AlHfO2(BO3) (space group Cc) was studied in DFT (r2SCAN), where its net magnetic moment μ equals 0.00 μ_B/atom.

Rb2GeF6 (space group Cc) was studied in DFT (r2SCAN), where its net magnetic moment μ equals 0.00 μ_B/atom.

Within r2SCAN+rVV10, TaO₂(NO₃) (space group Cmcm, orthorhombic) is found to have a net magnetic moment μ of 0.00 μ_B/atom.

Within DFT (r2SCAN), Cr₆PdGa₄ (space group P4/mmm, tetragonal) (remark: the magnetic order is undecided) is found to have a net magnetic moment μ of 0.03 μ_B/atom.

Within DFT (r2SCAN), FeAsTe (space group P2₁2₁2, orthorhombic) is found to have a net magnetic moment μ of 0.00 μ_B/atom.

VCrGaN (space group P6₃mc, hexagonal) was studied in DFT (r2SCAN), where its net magnetic moment μ equals 0.00 μ_B/atom.

Within DFT (r2SCAN), Ge₂SiO₆ (space group P-42₁m, tetragonal) is found to have a net magnetic moment μ of 0.00 μ_B/atom.

Ba2HgSn (space group Fm-3m) was studied in r2SCAN+rVV10, where its net magnetic moment μ equals 0.00 μ_B/atom.